Computed values

HSE06 run on zinc-blende BP, Pd interstitial finished: nearest-neighbor Pd-B distance (charge state +1) = 1.99 Å, nearest-neighbor Pd-B distance (charge state 0) = 2.05 Å